First-principles data

Task: estimate the DFT (r2SCAN) result for Ir2Rh2Zn2AlIn in P-42m.
Answer: modulus of rigidity (Hill average) 98.48 GPa, E_Hill 255.4 GPa, energy of mixing ΔE_mix (reference states: IrRhZnAl and IrRhZnIn, both in space group P-43m) 27.65 meV/atom, VRH Poisson's ratio 0.297, longitudinal sound velocity v_l (polycrystalline) 5.198 km s⁻¹ and transverse sound velocity v_t of the polycrystalline aggregate 2.795 km s⁻¹